AlN(112̄0) (clean surface), reaction N2H4(g) → N2H3* + H* (dissociative adsorption; N2H3 goes to the Al atom and H to the N atom) at two bonded surface atoms (bare Al and bare N), simulation cell of area 1.07 nm² | r²SCAN+rVV10 | length of the newly formed N–Al bond in the product: 1.88 angstrom | length of the newly formed H–N bond in the product: 1.02 angstrom